First-principles data

Within r2SCAN ΔSCF on r2SCAN+rVV10 geometries, a surface Ir atom (bonded to H and 9 Ir, and to B of the adsorbate; 0.1 Å above the adsorbate-free surface's top heavy atom; one of 3 alike) beside intact adsorbed BH3 on Ir(111) (clean surface) (coverage 0.98 per nm²) (remark: its lab check passed, but had no case like this; at best metastable, as a reacted form is lower) is found to have an Ir 4f7/2 binding energy (referenced to the Fermi level, calibrated to one measured line) of 60.67 eV, an Ir 4f7/2 CLS relative to the substrate component of -0.14 eV, an initial-state term of ΔEB(Ir 4f7/2) relative to the substrate line of -0.24 eV and a relaxation contribution to the Ir 4f7/2 chemical shift with respect to the substrate peak of 0.10 eV.